β-Si3N4(0001) with 6.0 NH2 and 6.0 NH per nm², band of the antisymmetric Mo-Cl stretch of Cl bonded to Mo (mixed with the skeletal bend at Mo bonded to three Cl and two N; skeletal bend at Si bonded to four N; one mode per cell) at the reacting site after the step N-MoCl4* + NH3 → N-MoCl3(NH2)* + HCl (earlier: MoCl5 binds at N-H and loses Cl as HCl; one surface proton had also moved), 1.5 nm² cell; DFT (PBEsol) (remark: such values missed their lab check in r2SCAN+rVV10; the product may have lower forms; less sure, as it couples to atoms that were held); harmonic frequency 323 cm-1
In-terminated InP(001)/Al₂O₃ heterostructure, mean line of the regular Al atoms inside the amorphous Al2O3 in a stack; r2SCAN ΔSCF on HSE06 geometries (remark: one small model of the interface); Al 2p CEBE relative to E_v of InP, calibrated using a single measured line 73.67 eV
a 4-atom Rh cluster on bare GaN(10-10), lowest form found, unreacted with the surface; rev-vdW-DF2 (remark: the same calculation in r2SCAN+rVV10 missed its lab check; a larger cell may hold a lower, longer shape); cluster binding energy per atom vs. separated adatoms on the surface (positive = bound) 0.99 eV; detachment energy of one atom to an isolated adatom 1.19 eV; energy per atom relative to the bulk metal 1.69 eV; E_b = (E_slab + n E_atom − E_cluster/slab)/n 4.42 eV; fragmentation energy into adsorbed clusters of 2 and 2 atoms 0.73 eV
Co atom dissolved interstitially in amorphous InGaZnO₄, ε_F = E_g/2, referenced to the VBM; PBEsol on r2SCAN geometries (remark: not checked against measurements; a learned potential made the glass); lowest-energy charge state 3 e
gas-phase reaction Ge(NEtMe)2 → GeH(NEtMe) + MeN=CHMe; PBE0-D3(BJ) (remark: not checked against measurements); ΔH‡ (298 K), one step 143.4 kJ mol⁻¹; single-step entropy of the transition state relative to the reactants at 298 K and 1 bar 11 J/(mol K)
Y_Al substitutional defect at the 180° DW on (112̄0) in wz-AlN, defect in the 0 charge state, armchair inversion domain wall, 1 defect/107 Å² of wall; PBEsol on r2SCAN+rVV10 geometries (remark: not checked against measurements); E_bind (defect–wall, positive when attractive) 0.039 eV; defect energy offset between the two domains, magnitude 0.000 eV
amorphous Ga2O3, Ga atom (bonded to 5 O; 3.46 Å from the defect) at interstitial H (charge -1; as H on metal; nearest metals Ga at 1.6 Å, Ga at 2.8 Å, Ga at 2.9 Å, Ga at 3.0 Å and Ga at 3.2 Å); r2SCAN meta-GGA (remark: such values missed their lab check; a learned potential made the glass; usually not the lowest form at this charge); C_Q(⁷¹Ga) 12.8 MHz; electric field gradient asymmetry parameter 0.65
transition state in the aqueous cleavage of the Ti-N bond of Ti(OH)3-NHTi(OH)3 (a cluster model of the oxidised surface of a nitride of Ti) by OH⁻, 3 further explicit waters, etchant at 1 mol/L, hydrolysis; at this point: Ti-N breaks and H transfer; B3LYP-D4/C-PCM; r(Ti–N_leaving) 3.224 Å; imaginary frequency magnitude 81 cm-1